Simulation summary

Crystal & Space group & expt. & Functional & Remark & Magnetization M [μ_B/atom] \\
\hline
Eu2MgH2O2 & No. 139 & - & r²SCAN+rVV10 & - & 2.00 \\
BaOsH8 & No. 119 & - & r2SCAN & - & 0.00 \\
CaRuRhZn3 & No. 191 & - & r2SCAN & - & 0.00 \\
elpasolite-type (NH4)2NaCrF6 & - & - & r2SCAN & - & 0.17 \\
vacancy-ordered double perovskite cesium hexachlorotungstate(IV) & No. 225 & - & r²SCAN+U & - & 0.00 \\
Cs2SnBi2 & No. 72 & - & HSE06 & - & 0.00 \\
Fe2Cr3O12 & R32 & - & r²SCAN+U & - & 0.00 \\
EuMg2NbN4 & No. 42 & - & r2SCAN & - & 0.75 \\
RbMn2Zn2As3 & No. 166 & - & r²SCAN+rVV10 & - & 0.00 \\
Li5FeN3 & No. 9 & - & r2SCAN & - & 0.00 \\
zinc fluorozirconate & No. 163 & - & PBE & - & 0.00 \\
Eu2Pb & No. 62 & - & r2SCAN & - & 0.00 \\
Sr2Fe2O5 & I-42m & - & r²SCAN+U & - & 0.00 \\
RaIr4B4 & No. 86 & - & r2SCAN & - & 0.00 \\
NaNi2Si2 & No. 139 & - & r2SCAN & - & 0.00 \\
CsNi2Te2 & No. 139 & - & r2SCAN & the magnetic order is undecided & 0.31 \\
Sr4SiI3Br & No. 12 & - & r2SCAN & - & 0.00 \\
NaV2F6 & P312 & - & PBE+U & the magnetic order is undecided & 0.56 \\
Sc8Ni2Ru3Rh3 & No. 221 & - & r2SCAN & - & 0.01 \\
HfOs2B & No. 62 & - & r2SCAN & - & 0.00 \\
RbZn4SbAs2 & P4/mmm & - & r2SCAN & - & 0.00 \\
Hf3InN & No. 221 & - & r²SCAN+rVV10 & - & 0.00 \\
HoScO2Cl2 & No. 14 & - & r²SCAN+rVV10 & 4f moments left out & 0.00 \\
cubic lanthanum cobalt oxide & No. 221 & LaCoO3 (perovskite, pseudocubic): saturation moment per atom 0.7 μB (10 K, per Co, at 25 kOe in plane; epitaxial film, tensile-strained on SrTiO3/Si(100), SQUID magnetometry) & r2SCAN & - & 0.40 \\
CsHgBrCl2 & No. 123 & - & r²SCAN+rVV10 & - & 0.00 \\
LiTiRuO4 & No. 44 & - & r2SCAN & - & 0.00 \\
RbTiI3 & Pnma & - & r²SCAN+rVV10 & - & 0.00 \\
cubic strontium metagermanate & - & - & r2SCAN & - & 0.00 \\
CoMnS2 & P-4m2 & - & r²SCAN+rVV10 & the magnetic order is undecided & 0.50 \\
ScHf2 & No. 227 & - & PBE & - & 0.58 \\
EuIr2P2 & P4/nmm & - & r2SCAN & - & 0.00 \\
Li8Ag3O8 & No. 25 & - & PBE & - & 0.00 \\